Computed values

bare W(110) versus amorphous SiO2 with 4.1 OH per nm², initial uptake of (cyclopentadienyl)trimethoxohafnium after the inhibitor bis(dimethylamino)dimethylsilane (100 Pa; a full layer wherever it stays), precursor at 10 Pa by transition-state theory on optB88-vdW//r²SCAN+rVV10 (no better than guessing on published processes) (remark: r2SCAN+rVV10 missed its lab check on sticking probabilities; first steps on ideal surfaces, not a film's selectivity; one patch of a glass that a learned potential made; the slab has a lower form; this approach missed its lab check on selectivity; uptake on SiO2 is rough; uptake on W(110) is rough) -> log10 of the uptake rate on W(110) over that on SiO2 (150 °C) -10.6, log10 of the uptake rate on W(110) over that on SiO2 (250 °C) -8.8, log10 of the uptake rate on W(110) over that on SiO2 (350 °C) -7.6